First-principles data

## Ge2Sb2SeS4 in Cm
MACE-MPA-0 (machine-learned potential) results
remark: doubtful: the cell and its end members may not have kept one structure
energy relative to the composition-weighted average of Ge2Sb2Se5 and Ge2Sb2S5 in their Cm forms: 4.853 meV atom⁻¹